Calculated properties

| crystal | space group | system | functional | remark | result |
|---|---|---|---|---|---|
| tetragonal Fe5 Ir1 | P4/mmm, #123 | (101) surface plane, t_film = 10.7 Å | DFT-HSE06 | - | calculated Eg 0.00 eV |
| LuBiO3 | Cc | Sb substituting for Bi (3-fold site), 1 in 8 | DFT-r2SCAN | - | calculated largest gap near EF 3.159 eV; calculated occupied-unoccupied gap 3.159 eV |
| Ag1 Ru2 Y4 | - | slab cut parallel to the (0001) plane, slab thickness of about 8 Å, surface indexed in the ordered cell | optPBE-vdW | - | density of electronic states g(E) within roughly 0.2 eV on either side of the Fermi level 0.566 states/eV per atom |
| hexagonal Ni3 Si2 Y1 | P63/mmc, #194 | - | PET-OMat-S (machine-learned potential) | - | E_form -0.72 eV/atom |
| monoclinic Pd1 Ta2 Te6 | C2/m, #12 | - | r²SCAN+rVV10 | - | density of electronic states g(E) within roughly 0.2 eV on either side of the Fermi level 0.250 states/eV per atom |
| monoclinic Cu2 O8 Ti3 | C2/m, #12 | - | EV93 | not the ground state | largest on-site spin moment 0.613 μ_B |
| hexagonal Pd6 Sn2 Te1 | P-62m, #189 | neutral Pd antisite on the Sn site, vs. pure elements, 27 atoms/cell | DFT-r2SCAN | doubtful | E_form 1.07 eV |
| tetragonal Ir2 Si2 Sr1 | P4/nmm, #129 | (100) surface plane, t_film = 8.3 Å | DFT-r2SCAN | - | calculated Eg 0.00 eV |